Q: What does HSE06 give for an indium monovacancy (V_In) in bixbyite indium oxide (In site surrounded by 6 O atoms averaging 2.19 Å away, m_tot(q = +1) = 2 μB, m_tot(q = 0) = 1 μB) (remark: the same atoms are lower as another defect)?
A: The charge-state transition level (+1/0) referenced to the VBM is 0.83 eV and the charge-state transition level (+1/0) under the CBM is 1.77 eV.

Q: What does r2SCAN with HSE06 band edges give for B on Ga's site in alpha-Ga2O3 in R-3c (remark: an unsure finite-size correction; the carriers may be the host's own; a charge may not be stable; the host's gap may be too narrow; the carriers probably lie mostly on the host's atoms)?
A: The charge-state transition level (+4/+3) referenced to the VBM is 0.36 eV and the charge-state transition level (+4/+3) under the CBM is 4.27 eV.

Task: estimate the r2SCAN+rVV10 with HSE06 band edges result for In on Mo's site in 3R-MoS2 in R3m (remark: a charge may not be stable; this method missed its lab check).
Answer: charge-state transition level (-2/-3) referenced to the VBM 1.42 eV and charge-state transition level (-2/-3) under the CBM 0.01 eV

Q: What does r2SCAN give for Au on Ga's site in zinc-blende GaP in F-43m (net spin 2 μB at charge 0 and 1 μB at charge -1) (remark: the spin is unsure; this method missed its lab check)?
A: The charge-state transition level (0/-1) referenced to the VBM is 0.44 eV and the charge-state transition level (0/-1) under the CBM is 1.41 eV.

Q: What does r2SCAN+rVV10 give for a vacancy of In beside a vacancy of Se in free-standing monolayer InSe (remark: such values missed their lab check)?
A: The charge-state transition level (0/-1) referenced to the VBM is 1.03 eV, the charge-state transition level (0/-1) under the CBM is 1.04 eV and the Fermi-level position of the 0/-1 charge-state transition, with the vacuum level as zero is -5.24 eV.

Q: What does r2SCAN+rVV10 give for Se adatom defect on a suspended 1T-SnSe₂ monolayer (remark: one charge is never the lowest in HSE06 (negative U); such values missed their lab check)?
A: The charge-state transition level (+2/+1) referenced to the VBM is 0.07 eV, the charge-state transition level (+2/+1) under the CBM is 1.04 eV, the Fermi-level position of the +2/+1 charge-state transition, with the vacuum level as zero is -6.27 eV, the charge-state transition level (+1/0) referenced to the VBM is 0.13 eV, the charge-state transition level (+1/0) under the CBM is 0.97 eV and the Fermi-level position of the +1/0 charge-state transition, with the vacuum level as zero is -6.20 eV.

Task: estimate the DD-RSH-CAM result for a substitutional nickel atom (Ni_Ge) in germanium (Ge) (remark: an unsure finite-size correction; spin-orbit coupling matters here, and is left out; may be too deep; less sure for a partly filled d or f shell; a charge may not be stable; a less sure level; this method missed its lab check).
Answer: charge-state transition level (-1/-2) referenced to the VBM 0.59 eV and charge-state transition level (-1/-2) under the CBM 0.12 eV
Experimentally, Ge (Fd-3m) has a defect level above the valence band of 0.44 eV (for Ni, double acceptor, second ionization) and a defect level below the conduction band of 0.299 eV (for Ni, substitutional double acceptor, -/2-, n-type, Arrhenius activation energy, DLTS).

Q: What does r2SCAN+rVV10 with spin–orbit coupling give for O on B's site beside Cl on N's site in free-standing monolayer h-BN (remark: the same atoms are lower as another defect; such values missed their lab check)?
A: The charge-state transition level (+1/0) referenced to the VBM is 0.74 eV, the Fermi-level position of the +1/0 charge-state transition, with the vacuum level as zero is -5.30 eV, the charge-state transition level (0/-1) referenced to the VBM is 2.80 eV and the Fermi-level position of the 0/-1 charge-state transition, with the vacuum level as zero is -3.24 eV.

Task: estimate the r2SCAN result for Si on Hf's site in HfSiO4 in I41/amd (in its lowest form at each charge) (remark: not checked against measurements).
Answer: charge-state transition level (-1/-2) referenced to the VBM 4.76 eV, linear pressure coefficient of ε(-1/-2) − E_VBM 51 meV/GPa and pressure coefficient of the (-1/-2) transition level relative to the conduction band, as depth below the CBM -26 meV/GPa

Task: estimate the r2SCAN result for the magnesium–oxygen complex (Mg_Si–Oᵢ) in beta-silicon nitride (lowest-energy configuration for each charge state) (remark: not checked against measurements).
Answer: charge-state transition level (-1/-2) referenced to the VBM 1.12 eV, linear pressure coefficient of ε(-1/-2) − E_VBM -5 meV/GPa and pressure coefficient of the (-1/-2) transition level relative to the conduction band, as depth below the CBM 19 meV/GPa

Task: estimate the r2SCAN+rVV10 result for 2H-WS₂ (monolayer, free-standing), defect: adjacent V_W + V_S (remark: such values missed their lab check).
Answer: charge-state transition level (-1/-2) referenced to the VBM 2.16 eV, charge-state transition level (-1/-2) under the CBM -0.19 eV and Fermi-level position of the -1/-2 charge-state transition, with the vacuum level as zero -3.79 eV

Task: estimate the DD-RSH-CAM result for Hf on B's site in Al7BN8 in Cm (an ordered alloy) (remark: spin-orbit coupling matters here, and is left out; less sure for a partly filled d or f shell; a lower state may be missing; a charge may not be stable; the carriers may be the host's own; this method missed its lab check).
Answer: charge-state transition level (0/-1) referenced to the VBM 5.13 eV and charge-state transition level (0/-1) under the CBM 0.78 eV

Q: What does dielectric-dependent range-separated hybrid r2SCAN give for O on Sn's site in free-standing monolayer SnO (remark: the same atoms are lower as another defect; such values missed their lab check)?
A: The charge-state transition level (-1/-2) referenced to the VBM is 2.75 eV, the charge-state transition level (-1/-2) under the CBM is 2.87 eV and the Fermi-level position of the -1/-2 charge-state transition, with the vacuum level as zero is -4.31 eV.

Q: What does DD-r2SCAN give for Mn on La's site in hexagonal La2O3 in P-3m1 (net spin 2 μB at charge +4 and 1 μB at charge +3) (remark: the spin is unsure; may be a broken-symmetry spin state; the host itself traps this carrier about as well)?
A: The charge-state transition level (+4/+3) referenced to the VBM is 0.93 eV and the charge-state transition level (+4/+3) under the CBM is 5.10 eV.

Task: estimate the r2SCAN with HSE06 band edges result for the boron interstitial (Bᵢ) in zinc-blende aluminum phosphide (remark: a lower state may be missing).
Answer: charge-state transition level (+2/+1) referenced to the VBM 0.68 eV, charge-state transition level (+2/+1) under the CBM 1.60 eV, charge-state transition level (+1/0) referenced to the VBM 1.71 eV, charge-state transition level (+1/0) under the CBM 0.57 eV, charge-state transition level (0/-1) referenced to the VBM 2.16 eV and charge-state transition level (0/-1) under the CBM 0.12 eV

Task: estimate the HISS result for a substitutional sulfur impurity at the silicon site (S_Si) in 4H-silicon carbide (Si_k site, net magnetic moment 1 μB when the charge is +1 and 0 μB when it is 0) (remark: the same atoms are lower as another defect; this method missed its lab check).
Answer: charge-state transition level (+1/0) referenced to the VBM 2.56 eV and charge-state transition level (+1/0) under the CBM 1.12 eV
Experiment gives SiC (4H, P63mc) a defect level below the conduction band of 275 meV (for S, donor, hexagonal site (assignment uncertain), Hall effect) and a defect level below the conduction band of 410 meV (for S, donor, cubic site (assignment uncertain), Hall effect).

Task: estimate the HSE06 + a hydrogenic model with r2SCAN's band mass result for a substitutional magnesium impurity at the aluminum site (Mg_Al) in In₃AlAs₄ in #215 (ordered alloy) (remark: spin-orbit coupling matters here, and is left out; not checked against measurements).
Answer: charge-state transition level (0/-1) referenced to the VBM 0.04 eV and charge-state transition level (0/-1) under the CBM 0.99 eV

Q: What does rev-vdW-DF2 give for freestanding monolayer 2H-MoSe₂ with N₂ at the Se site (remark: the same atoms are lower as another defect; such values missed their lab check)?
A: The charge-state transition level (+1/0) referenced to the VBM is 0.22 eV, the charge-state transition level (+1/0) under the CBM is 1.27 eV, the Fermi-level position of the +1/0 charge-state transition, with the vacuum level as zero is -5.31 eV, the charge-state transition level (0/-1) referenced to the VBM is 1.42 eV, the charge-state transition level (0/-1) under the CBM is 0.07 eV and the Fermi-level position of the 0/-1 charge-state transition, with the vacuum level as zero is -4.11 eV.

Task: estimate the HSE06 result for a substitutional manganese impurity at the aluminum site (Mn_Al) in aluminum nitride (AlN) (remark: less sure for a partly filled d or f shell; the host's gap may be too narrow; this method missed its lab check).
Answer: charge-state transition level (+2/+1) referenced to the VBM 0.72 eV, charge-state transition level (+2/+1) under the CBM 4.88 eV, charge-state transition level (+1/0) referenced to the VBM 1.30 eV, charge-state transition level (+1/0) under the CBM 4.29 eV, charge-state transition level (0/-1) referenced to the VBM 2.29 eV and charge-state transition level (0/-1) under the CBM 3.31 eV
Experiment gives AlN (P63mc) a defect level above the valence band of 2.6 eV (for Mn, deep acceptor, photoionization absorption bands).

Q: What does r2SCAN give for O interstitial in amorphous In-Ga-Zn-O (In:Ga:Zn = 2:1:1) (site relaxing to a peroxide at q = 0, d(O–Ga) = 2.01 Å and d(O–In) = 2.18 Å on the first O, d(O–In) = 2.20, 2.21, 2.60 Å on the second) (remark: a learned potential made the glass; not checked against measurements, and a related check on crystals missed; one site in one model)?
A: The charge-state transition level (0/-2) referenced to the VBM is 0.93 eV.

Task: estimate the HSE06 result for a vacancy of O in InGaZnO4 in P2/m (with its cations ordered, on the O site with 3 In + 1 Zn neighbours at a mean 2.12 Å, net spin 1 μB at charge +1 and 0 μB at charge 0, in a metastable form at charge 0) (remark: one charge is never the lowest (negative U)).
Answer: charge-state transition level (+1/0) referenced to the VBM 2.43 eV and charge-state transition level (+1/0) under the CBM 0.59 eV

Q: What does r2SCAN give for the silicon–hydrogen complex (Si_Al–Hᵢ) in aluminum arsenide (AlAs) (lowest-energy configuration for each charge state) (remark: the pair may not be bound; not checked against measurements)?
A: The charge-state transition level (+2/0) referenced to the VBM is 0.30 eV, the linear pressure coefficient of ε(+2/0) − E_VBM is -29 meV/GPa and the pressure coefficient of the (+2/0) transition level relative to the conduction band, as depth below the CBM is 9 meV/GPa.

Task: estimate the DD-RSH-CAM result for a substitutional boron impurity at the zirconium site (B_Zr) in monoclinic zirconia in #14 (remark: this method missed its lab check).
Answer: charge-state transition level (0/-1) referenced to the VBM 1.74 eV and charge-state transition level (0/-1) under the CBM 4.54 eV

Q: What does DD-PBE0 on r2SCAN geometries give for an added aluminum atom in amorphous silicon oxycarbide with 9% C and no H (cell average, taking the minimum-energy configuration from each cell) (remark: not checked against measurements; the glass is a bond-switching model)?
A: The charge-state transition level (+3/+1) referenced to the VBM is 2.98 eV and the charge-state transition level (+1/0) referenced to the VBM is 4.57 eV.

Task: estimate the HSE06 result for a silicon monovacancy (V_Si) in quartz (silica) in #154 (N↑ − N↓ equivalent to 0 μB at q = 0 and 1 μB at q = -1, higher-lying local minimum at q = -1) (remark: one charge is never the lowest (negative U)).
Answer: charge-state transition level (0/-1) referenced to the VBM 4.40 eV and charge-state transition level (0/-1) under the CBM 3.42 eV

Q: What does HSE06 give for a vacancy on an inner site of S in free-standing monolayer TiS3 (remark: a shallow level, mostly set by the cell's size; depends on the cell's size; the same atoms are lower as another defect; such values missed their lab check)?
A: The charge-state transition level (+1/0) referenced to the VBM is 0.79 eV, the charge-state transition level (+1/0) under the CBM is 0.30 eV and the Fermi-level position of the +1/0 charge-state transition, with the vacuum level as zero is -4.97 eV.

Task: estimate the HSE06 result for the tungsten interstitial (Wᵢ) in GaAl₇N₈ in #8 (ordered alloy) (remark: a lower state may be missing; spin-orbit coupling matters here, and is left out; less sure for a partly filled d or f shell; the host's gap may be too narrow; this method missed its lab check).
Answer: charge-state transition level (+4/+3) referenced to the VBM 1.16 eV, charge-state transition level (+4/+3) under the CBM 4.07 eV, charge-state transition level (+3/+2) referenced to the VBM 2.14 eV, charge-state transition level (+3/+2) under the CBM 3.09 eV, charge-state transition level (+2/+1) referenced to the VBM 2.92 eV and charge-state transition level (+2/+1) under the CBM 2.31 eV

Q: What does DD-PBE0 on r2SCAN geometries give for interstitial Cu in amorphous Ge₂As₃Se₅ (cell average, taking the minimum-energy configuration from each cell) (remark: not checked against measurements; a learned potential made the glass; the guest binds to a flaw of the glass in some cells; charge or spin leaves the guest in some cells; inside a band)?
A: The charge-state transition level (+2/+1) referenced to the VBM is -0.04 eV.

Q: What does HSE06 give for the nitrogen interstitial (Nᵢ) in 2H-tungsten diselenide in #194 (remark: not converged with the cell's size; a lower state may be missing; a charge may not be stable; this method missed its lab check)?
A: The charge-state transition level (+1/0) referenced to the VBM is 0.11 eV and the charge-state transition level (+1/0) under the CBM is 1.40 eV.

Task: estimate the r2SCAN result for a substitutional iridium impurity at the aluminum site (Ir_Al) in α-alumina in #167 (lowest-energy configuration for each charge state) (remark: not checked against measurements).
Answer: charge-state transition level (+2/+1) referenced to the VBM 0.58 eV, linear pressure coefficient of ε(+2/+1) − E_VBM -9 meV/GPa and pressure coefficient of the (+2/+1) transition level relative to the conduction band, as depth below the CBM 58 meV/GPa

Task: estimate the HSE06 result for a substitutional zirconium impurity at the boron site (Zr_B) in cubic boron arsenide (remark: less sure for a partly filled d or f shell; this method missed its lab check).
Answer: charge-state transition level (+1/0) referenced to the VBM 1.29 eV and charge-state transition level (+1/0) under the CBM 0.54 eV

Q: What does r2SCAN+rVV10 with HSE06 band edges give for the carbon interstitial (Cᵢ) in monoclinic arsenic triselenide in #14 (remark: a lower state may be missing)?
A: The charge-state transition level (+2/0) referenced to the VBM is 0.43 eV, the charge-state transition level (+2/0) under the CBM is 1.57 eV, the charge-state transition level (0/-1) referenced to the VBM is 1.12 eV, the charge-state transition level (0/-1) under the CBM is 0.88 eV, the charge-state transition level (-1/-2) referenced to the VBM is 1.39 eV and the charge-state transition level (-1/-2) under the CBM is 0.61 eV.